rSCAN predicts that RhCo (space group P3m1) (+2.4% (0001) biaxial strain) has a density of states within about 0.2 eV of the Fermi level of 1.124 states/eV per atom, a mean Fermi velocity of 3.195 10⁵ m/s, a spin polarisation near the Fermi level of -23.80 % and a largest spin moment on one atom of 2.068 μB.

LDA gives SnGeSi (space group C2/m) (+0.5% (001) biaxial strain) a density of states within about 0.2 eV of the Fermi level of 0.051 states/eV per atom, an energy relative to the unstrained cell of 0.510 meV/atom and a mean in-plane stress, positive in tension of 0.673 GPa.